Calculated properties

Task: estimate the GW (G0W0@PBE) result for TiZrHfO₆ (P3m1).
Answer: theoretical smallest direct gap 3.439 eV

Task: estimate the PBE+U result for Fe₂Sb₃O₇ (Cmc2₁).
Answer: formation energy -1.5 eV per atom

Task: estimate the PW91 result for RuCaO₂Se (P4/mmm).
Answer: density of states within about 0.2 eV of the Fermi level 0.560 states/eV per atom

Task: estimate the revPBE result for Ni₃CoFe₄ (P4mm) ((100) biaxial strain, ε = +1.2%).
Answer: density of states within about 0.2 eV of the Fermi level 0.965 states/eV per atom, spin polarisation near the Fermi level -55.74 % and largest spin moment on one atom 2.582 μB